- copper diselenide (112̄0) surface [No. 194], 9.5-Å-thick slab: r2SCAN work function 5.3 eV
- Al₂Zn₄Sc₃ (001) surface [No. 12], 14.5-Å-thick slab: r2SCAN work function 3.8 eV
- HfY₂N₃ (112̄0) surface [No. 164], 10.0-Å-thick slab: r2SCAN work function 2.9 eV
- MoW₃Nb (010) surface [No. 42], 9.0-Å-thick slab: HSE06 work function 4.8 eV
- AlPtFeHf (110) surface [No. 216], 4.4-Å-thick slab: r2SCAN work function 4.3 eV
- Ta4FeZn [P4/mcc], (101) surface, 3.9 Å film: PBEsol work function 4.3 eV
- Al₅Ni₃PtRu (110) surface [No. 99], 4.2-Å-thick slab: PBEsol work function 4.9 eV
- Hf2TiN3 [P21/m], (100) surface, 10.8 Å film: PBEsol work function 4.0 eV
- PtRh₅Cr₆ (001) surface [No. 71], 16.7-Å-thick slab: r2SCAN (remark: doubtful) work function 4.6 eV
- SrMgGe3 [Cmcm], (110) surface, 8.5 Å film: PBEsol work function 3.1 eV
- MgLaPd4In2 [R-3m], (11-20) surface, 4.5 Å film: HSE06 work function 3.3 eV
- SnVSe₄ [No. 12], sheet, 1-layer slab: r2SCAN work function 5.8 eV
- CaCuSn [P4/nmm], (100) surface, 11.1 Å film: r2SCAN work function 3.6 eV
- Hf2MoSi2 [P4/mbm], (100) surface, 13.2 Å film: optB88-vdW work function 3.9 eV
- CoPt5, (110) film, about 8 Å thick ({100} on the underlying cubic axes), with Ir for the outermost Co: HSE06 (remark: doubtful) work function 5.6 eV
- In₂Pd₃Sb, (110) film, about 12 Å thick, orientation given in the ordered crystal's axes, with gallium in place of the outermost indium: optB88-vdW work function 4.6 eV
- ThAsS (101) surface [No. 129], 7.2-Å-thick slab: r²SCAN+D4 work function 4.3 eV
- ordered Ag₃In₀.₅Al₀.₅ (112̄0) surface [No. 148], 7.6-Å-thick slab: SOGGA work function 4.3 eV
- SnAg₂Ba₂ (010) surface [No. 15], 12.6-Å-thick slab: r2SCAN (remark: doubtful) work function 2.7 eV
- Au₇Pd₅, (100) film, ~13 Å slab cut parallel to {10-12} of the hexagonal parent structure, with Cd occupying the outermost Au sites: PBEsol work function 4.9 eV
- GaAu₂Zr (110) surface [No. 225], 4.6-Å-thick slab: HISS work function 4.3 eV
- Zn₈Pt₂Mn (010) surface [No. 71], 7.0-Å-thick slab: optB88-vdW (remark: not the ground state) work function 4.1 eV
- MnNaCs₂H₆ (112̄0) surface [No. 164], 12.4-Å-thick slab: optB86b-vdW work function 2.1 eV
- LaIn3Bi2 [C2/c], (001) surface, 18.4 Å film: WC work function 3.8 eV